Computed values

At the HSE06 level, Zn5Au [P21/m] (remark: doubtful: it includes the strain energy of another functional's geometry) shows an enthalpy of formation of -0.1 eV per atom.
Experimentally, CaMoO4 (I41/a) has a formation enthalpy of -1544.6 kJ/mol (298 K). At the WC level, scheelite-type calcium molybdenum oxide (remark: doubtful: it includes the strain energy of another functional's geometry) shows an enthalpy of formation of -2.6 eV per atom.
According to HSE06, AuK5Cl4 [C2/m] has an enthalpy of formation of -1.7 eV per atom.
At the PBEsol level, Al2Zr2Sc4SiC [I4/mmm] shows an enthalpy of formation of -0.4 eV per atom.
At the PET-MAD-S 1.6 (machine-learned potential) level, Cs4LiAg3Ti2Te8 [C2] shows an enthalpy of formation of -1.0 eV per atom.
At the vdW-DF level, Ti2CdCaBa2Se8 [Pm] (remark: doubtful: it includes the strain energy of another functional's geometry) shows an enthalpy of formation of -1.5 eV per atom.
At the HSE06 level, Pd2Sc2Ge [C2/c] (remark: doubtful: it includes the strain energy of another functional's geometry) shows an enthalpy of formation of -1.0 eV per atom.
At the MACE-MPA-0 (machine-learned potential) level, SnInPd2Ni4 [Amm2] shows an enthalpy of formation of -0.2 eV per atom.
At the PBEsol level, RhSbO4 [P21/c] shows an enthalpy of formation of -1.2 eV per atom.
According to HSE06, MnY2KO5 [Immm] has an enthalpy of formation of -2.8 eV per atom.
According to r2SCAN, HfSrBaS4 [Cmmm] has an enthalpy of formation of -2.2 eV per atom.
According to MACE-MPA-0 (machine-learned potential), IrCu3Ag2Ni [Cm] has an enthalpy of formation of 0.2 eV per atom.